First-principles data

When HgZn3S4 [P3m1] (+2.25% shear strain between [1-100] and [11-20]) is calculated with PBEsol, the hole mass (harmonic mean over directions) is 0.483 m_e, the energy relative to the unstrained cell is 0.853 meV/atom and the shear stress is 0.588 GPa.

When Li4SrSe2F2 [P4/mmm, tetragonal] is calculated with PBE+D3(BJ), the hole mass (harmonic mean over directions) is 0.393 m_e.